Calculated properties

Ag2HgSiSSe3 [Cm]
functional: MACE-MPA-0 (machine-learned potential)
cell volume per atom: 26.0 Å3/atom

Pb3SnMgTe5 [R3m], uniaxial strain ε = -2% along [11-20]
functional: vdW-DF2
computed min. direct gap: 0.722 eV